Relaxed structures from a DFT study of CF3 adsorbed on bare monoclinic HfO2(-111)

They can include metastable forms and reference structures, such as a clean host or a free molecule. Learned potentials proposed many of the starting structures, and made any amorphous part.

A slab (CF3Hf36O72, net moment 1 μB), relaxed in r2SCAN+rVV10 with the first 36 atoms held:
112
Lattice="11.8704 0 0 -4.9449 11.0328 0 0 0 26" pbc="T T F"
O 7.925 3.174 5
O 2.319 6.852 5
O -3.286 10.529 5
O 10.59 0.415 5.448
O 4.985 4.093 5.448
O -0.62 7.771 5.448
O 4.385 0.5 5.553
O -1.22 4.177 5.553
O 5.045 7.855 5.553
O 8.164 0.628 5.949
Hf 9.442 2.306 5.904
O 2.559 4.306 5.949
Hf 3.837 5.984 5.904
O -3.046 7.983 5.949
Hf -1.768 9.662 5.904
O 1.771 1.988 6.135
O 8.036 5.665 6.135
O 2.431 9.343 6.135
Hf 3.791 2.556 6.16
Hf -1.815 6.234 6.16
Hf 4.451 9.911 6.16
Hf 6.25 0.095 6.445
Hf 0.579 0.316 6.425
Hf 0.645 3.773 6.445
Hf 6.844 3.994 6.425
Hf 6.91 7.45 6.445
Hf 1.239 7.671 6.425
O 5.826 2.099 6.943
O 0.221 5.776 6.943
O 6.486 9.454 6.943
O -0.571 2.208 7.154
O 5.695 5.886 7.154
O 0.089 9.564 7.154
O 8.513 3.061 7.492
O 2.908 6.738 7.492
O -2.697 10.416 7.492
O 3.738 2.904 8.124
O -1.869 6.565 8.131
O 4.392 10.254 8.136
O 6.642 0.177 8.502
O 1.033 3.855 8.503
O 7.296 7.545 8.495
O 0.232 0.272 8.732
O 6.477 3.944 8.733
O 0.893 7.625 8.733
Hf 5.497 2.021 9.04
Hf -0.118 5.7 9.032
Hf 6.138 9.388 9.029
O 4.216 0.422 9.168
O -1.381 4.104 9.225
O 4.868 7.791 9.185
Hf -0.308 2.252 9.308
Hf 5.988 5.928 9.282
Hf 0.379 9.601 9.276
Hf 8.511 3.531 9.488
Hf 2.934 7.223 9.507
Hf -2.662 10.872 9.463
O 9.638 1.672 9.553
O 4.051 5.351 9.605
O -1.565 9.028 9.573
Hf 2.777 3.774 9.723
Hf -2.846 7.429 9.743
Hf 8.366 0.098 9.772
O 1.769 1.829 10.042
O 8.028 5.519 10.032
O 2.425 9.197 10.065
O 7.228 1.929 10.284
O 1.618 5.604 10.282
O -3.985 9.283 10.279
O 4.453 2.814 10.628
O -1.08 6.588 10.628
O 5.194 10.259 10.648
O 6.04 6.5 11.264
O 0.413 10.109 11.29
O -0.263 2.621 11.372
O 8.909 3.573 11.56
O 3.203 7.246 11.629
O -2.37 10.946 11.584
O 2.409 3.666 11.823
O -3.167 7.369 11.832
O 8.042 0.023 11.864
Hf 1.52 1.691 12.172
O 6.413 3.845 12.279
Hf 1.985 5.662 12.346
Hf 2.097 9.142 12.347
Hf -3.585 9.362 12.331
Hf 7.626 2.056 12.422
Hf 7.658 5.465 12.368
Hf 4.471 3.257 12.582
Hf -1.126 6.911 12.593
Hf 5.156 10.585 12.616
O 0.282 0.14 12.696
O 0.046 5.097 12.749
O 0.89 7.454 12.68
Hf -1.389 3.512 12.857
Hf 5.074 7.165 12.855
O 6.395 8.838 12.869
Hf -0.488 10.845 12.895
O 5.721 1.545 12.956
O 9.631 1.541 13.16
O 3.9 5.275 13.165
O -1.715 8.996 13.206
O 3.254 1.673 13.298
O -2.33 5.417 13.304
O 3.948 9.037 13.316
O 6.558 6.24 13.778
O 1.015 9.967 13.78
O 0.45 2.623 13.899
F 1.773 4.213 14.768
C 0.779 3.273 14.969
F -0.31 3.982 15.425
F 1.207 2.515 15.978

A slab (CF3Hf36O72, net moment 1 μB), relaxed in r2SCAN+rVV10 with the first 36 atoms held:
112
Lattice="11.8704 0 0 -4.9449 11.0328 0 0 0 26" pbc="T T F"
O 7.925 3.174 5
O 2.319 6.852 5
O -3.286 10.529 5
O 10.59 0.415 5.448
O 4.985 4.093 5.448
O -0.62 7.771 5.448
O 4.385 0.5 5.553
O -1.22 4.177 5.553
O 5.045 7.855 5.553
O 8.164 0.628 5.949
Hf 9.442 2.306 5.904
O 2.559 4.306 5.949
Hf 3.837 5.984 5.904
O -3.046 7.983 5.949
Hf -1.768 9.662 5.904
O 1.771 1.988 6.135
O 8.036 5.665 6.135
O 2.431 9.343 6.135
Hf 3.791 2.556 6.16
Hf -1.815 6.234 6.16
Hf 4.451 9.911 6.16
Hf 6.25 0.095 6.445
Hf 0.579 0.316 6.425
Hf 0.645 3.773 6.445
Hf 6.844 3.994 6.425
Hf 6.91 7.45 6.445
Hf 1.239 7.671 6.425
O 5.826 2.099 6.943
O 0.221 5.776 6.943
O 6.486 9.454 6.943
O -0.571 2.208 7.154
O 5.695 5.886 7.154
O 0.089 9.564 7.154
O 8.513 3.061 7.492
O 2.908 6.738 7.492
O -2.697 10.416 7.492
O 3.739 2.905 8.124
O -1.868 6.568 8.131
O 4.393 10.256 8.136
O 6.642 0.178 8.501
O 1.032 3.856 8.503
O 7.298 7.545 8.495
O 0.232 0.274 8.734
O 6.476 3.945 8.734
O 0.893 7.627 8.733
Hf 5.498 2.021 9.04
Hf -0.119 5.701 9.03
Hf 6.139 9.39 9.029
O 4.215 0.423 9.162
O -1.383 4.105 9.218
O 4.869 7.792 9.179
Hf -0.308 2.256 9.313
Hf 5.988 5.928 9.282
Hf 0.38 9.602 9.275
Hf 8.512 3.532 9.491
Hf 2.937 7.227 9.503
Hf -2.661 10.872 9.462
O 9.64 1.673 9.559
O 4.05 5.351 9.608
O -1.562 9.026 9.58
Hf 2.778 3.773 9.72
Hf -2.846 7.428 9.744
Hf 8.366 0.1 9.77
O 1.768 1.829 10.042
O 8.026 5.52 10.034
O 2.426 9.2 10.062
O 7.228 1.93 10.282
O 1.617 5.606 10.274
O -3.984 9.283 10.277
O 4.45 2.81 10.628
O -1.081 6.573 10.635
O 5.192 10.255 10.647
O 6.035 6.5 11.266
O 0.42 10.129 11.283
O -0.255 2.646 11.376
O 8.91 3.575 11.562
O 3.218 7.251 11.624
O -2.367 10.948 11.585
O 2.41 3.671 11.82
O -3.169 7.371 11.83
O 8.046 0.029 11.862
Hf 1.522 1.694 12.17
O 6.406 3.849 12.274
Hf 1.984 5.674 12.327
Hf 2.101 9.152 12.341
Hf -3.585 9.361 12.328
Hf 7.628 2.063 12.421
Hf 7.658 5.464 12.363
Hf 4.468 3.258 12.582
Hf -1.123 6.919 12.597
O 0.888 7.47 12.638
Hf 5.156 10.589 12.614
O 0.28 0.135 12.674
O 0.077 5.109 12.833
Hf -1.391 3.516 12.884
Hf 5.076 7.171 12.859
O 6.395 8.837 12.874
Hf -0.484 10.852 12.89
O 5.722 1.551 12.959
O 9.63 1.544 13.167
O 3.865 5.273 13.194
O -1.712 8.994 13.202
O 3.258 1.675 13.296
O -2.33 5.422 13.289
O 3.948 9.042 13.318
O 6.553 6.235 13.778
O 1.016 9.967 13.775
O 0.465 2.577 13.881
C 0.426 3.019 15.086
F -0.851 3.656 15.239
F 1.33 3.967 15.385
F 0.48 2.1 16.047

A slab (CF3Hf36O72, net moment 1 μB), relaxed in r2SCAN+rVV10 with the first 36 atoms held:
112
Lattice="11.8704 0 0 -4.9449 11.0328 0 0 0 26" pbc="T T F"
O 7.925 3.174 5
O 2.319 6.852 5
O -3.286 10.529 5
O 10.59 0.415 5.448
O 4.985 4.093 5.448
O -0.62 7.771 5.448
O 4.385 0.5 5.553
O -1.22 4.177 5.553
O 5.045 7.855 5.553
O 8.164 0.628 5.949
Hf 9.442 2.306 5.904
O 2.559 4.306 5.949
Hf 3.837 5.984 5.904
O -3.046 7.983 5.949
Hf -1.768 9.662 5.904
O 1.771 1.988 6.135
O 8.036 5.665 6.135
O 2.431 9.343 6.135
Hf 3.791 2.556 6.16
Hf -1.815 6.234 6.16
Hf 4.451 9.911 6.16
Hf 6.25 0.095 6.445
Hf 0.579 0.316 6.425
Hf 0.645 3.773 6.445
Hf 6.844 3.994 6.425
Hf 6.91 7.45 6.445
Hf 1.239 7.671 6.425
O 5.826 2.099 6.943
O 0.221 5.776 6.943
O 6.486 9.454 6.943
O -0.571 2.208 7.154
O 5.695 5.886 7.154
O 0.089 9.564 7.154
O 8.513 3.061 7.492
O 2.908 6.738 7.492
O -2.697 10.416 7.492
O 3.738 2.904 8.124
O -1.87 6.565 8.131
O 4.392 10.253 8.136
O 6.642 0.177 8.502
O 1.032 3.856 8.503
O 7.296 7.545 8.495
O 0.232 0.272 8.732
O 6.477 3.944 8.733
O 0.893 7.625 8.734
Hf 5.497 2.021 9.04
Hf -0.118 5.701 9.032
Hf 6.138 9.388 9.03
O 4.216 0.422 9.169
O -1.381 4.104 9.226
O 4.868 7.791 9.185
Hf -0.308 2.252 9.308
Hf 5.988 5.928 9.282
Hf 0.379 9.601 9.276
Hf 8.511 3.531 9.487
Hf 2.934 7.223 9.507
Hf -2.662 10.872 9.463
O 9.638 1.672 9.553
O 4.051 5.351 9.605
O -1.565 9.028 9.572
Hf 2.777 3.774 9.723
Hf -2.846 7.429 9.743
Hf 8.366 0.098 9.772
O 1.769 1.829 10.043
O 8.028 5.519 10.032
O 2.425 9.197 10.065
O 7.228 1.929 10.284
O 1.618 5.604 10.283
O -3.985 9.283 10.279
O 4.453 2.814 10.627
O -1.08 6.589 10.627
O 5.195 10.259 10.648
O 6.04 6.5 11.264
O 0.413 10.108 11.29
O -0.263 2.62 11.372
O 8.909 3.574 11.559
O 3.202 7.245 11.63
O -2.37 10.947 11.584
O 2.409 3.666 11.823
O -3.167 7.369 11.832
O 8.042 0.023 11.864
Hf 1.52 1.691 12.172
O 6.414 3.844 12.28
Hf 1.985 5.661 12.349
Hf 2.097 9.142 12.348
Hf -3.585 9.362 12.332
Hf 7.626 2.056 12.422
Hf 7.659 5.465 12.367
Hf 4.472 3.256 12.582
Hf -1.126 6.911 12.592
Hf 5.157 10.585 12.616
O 0.283 0.141 12.7
O 0.044 5.097 12.745
O 0.89 7.453 12.684
Hf -1.389 3.512 12.854
Hf 5.075 7.165 12.854
O 6.395 8.838 12.869
Hf -0.488 10.844 12.896
O 5.722 1.545 12.956
O 9.632 1.541 13.159
O 3.905 5.274 13.162
O -1.715 8.997 13.207
O 3.255 1.674 13.298
O -2.33 5.417 13.304
O 3.948 9.037 13.316
O 6.558 6.241 13.778
O 1.015 9.967 13.78
O 0.453 2.631 13.9
F 1.786 4.229 14.744
C 0.795 3.284 14.964
F -0.282 3.993 15.439
F 1.247 2.53 15.966
